{"formula": "orthorhombic Mg4STe3", "sg": "Pmm2", "xc": "DD-RSH-CAM with spin-orbit coupling", "theoretical band gap [eV]": 3.20}
{"formula": "cubic AlB3Fe10", "sg": "Fm-3m", "case": "(311) surface", "xc": "DFT (r2SCAN)", "γ_surf [J m-2]": 2.51}
{"formula": "Y2PtGe", "sg": "P21/m", "case": "interstitial C", "xc": "DFT (r2SCAN)", "single-atom carbon binding energy in the host [eV]": -1.38, "ΔV on adding one C atom [Å³]": -0.2, "C-induced change in net cell magnetic moment (one atom added) [μB]": 0.00}
{"formula": "MnGa2O4", "sg": "Fd-3m", "case": "neutral Mn vacancy, Mn-rich", "xc": "r2SCAN+U", "E_form [eV]": 5.88}
{"formula": "tetragonal Ge5Ir4", "sg": "P-4c2", "case": "(112) surface", "xc": "r2SCAN+rVV10", "γ_surf [J m-2]": 1.94}
{"formula": "tetragonal Ce2SSe", "sg": "P4/mmm", "xc": "r2SCAN+rVV10", "elongation of the Wulff shape": 1.04, "ECS flatness": 1, "weighted surface energy of the Wulff shape [J m-2]": 0.78, "ΔE_f (5 nm particle) [eV/atom]": -2.031}
{"formula": "hexagonal In3Ni2Y3", "sg": "P-62m", "xc": "DFT (r2SCAN)", "ρ [g/cm3]": 6.86, "decomposition energy ΔE_d (compound minus competing phases) [meV/atom]": 47, "cohesive energy (E_coh) [eV/atom]": 4.14, "Fermi-level density of states [per eV per atom]": 0.65}
{"formula": "cubic Cu2HfSn", "sg": "Fm-3m", "xc": "DFT (r2SCAN)", "net magnetic moment μ [μB/atom]": 0.00}